* SiTe2, neutral Te vacancy (site 2 of 2) in a sheet, 24-atom cell: PBEsol+D3(BJ) E_vac − E_VBM 5.22 eV
* Sb2Te5 (C2/m), sheet, 3 layers: HISS+SOC E_vac − E_VBM 5.16 eV
* SnCs2BrI3 (100) surface (Immm, orthorhombic), 5.8 Å slab: r2SCAN+D3(BJ) E_vac − E_VBM 4.72 eV
* SnPb5S6 (110) surface (P2/m, monoclinic), 10.8 Å slab: TASK E_vac − E_VBM 4.58 eV